Computed values

We ran DD-PBE0 on HSE06 geometries on a pair made of an arsenic-on-silicon substitution and a phosphorus-on-silicon substitution in α-quartz O2Si (space group P3_221, #154) (charge +1, spin 1/2, about C1 symmetry) (remark: this charge is never the stable one) and found that its combined contribution of all arsenic atoms to the net spin magnetisation is 0.40 electrons, its combined contribution of all oxygen atoms to the net spin magnetisation is 0.59 electrons, its combined contribution of all phosphorus atoms to the net spin magnetisation is 0.01 electrons and its combined contribution of all silicon atoms to the net spin magnetisation is 0.01 electrons. We ran HSE06 on an arsenic-on-zirconium substitution in monoclinic O2Zr (space group P2_1/c, #14) (charge -2, spin 1/2, about C1 symmetry) (remark: this charge is never the stable one) and found that its combined contribution of all arsenic atoms to the net spin magnetisation is 0.61 electrons, its combined contribution of all oxygen atoms to the net spin magnetisation is 0.32 electrons and its combined contribution of all zirconium atoms to the net spin magnetisation is 0.07 electrons. When a fluorine-on-arsenic substitution in AsGa (charge +1, spin 1/2, about Cs symmetry) is calculated with PBEsol on HSE06 geometries (remark: this charge is never the stable one), the combined contribution of all arsenic atoms to the net spin magnetisation is 0.31 electrons, the combined contribution of all fluorine atoms to the net spin magnetisation is 0.07 electrons and the combined contribution of all gallium atoms to the net spin magnetisation is 0.61 electrons. When an arsenic-on-oxygen substitution in β-Ga2O3 (space group C2/m, #12) (charge 0, spin 1/2, on the O site with 3 Ga at a mean 1.91 Å, about Cs symmetry) is calculated with DD-PBE0 on HSE06 geometries (remark: this charge is never the stable one), the combined contribution of all arsenic atoms to the net spin magnetisation is 0.61 electrons, the combined contribution of all gallium atoms to the net spin magnetisation is 0.10 electrons and the combined contribution of all oxygen atoms to the net spin magnetisation is 0.29 electrons.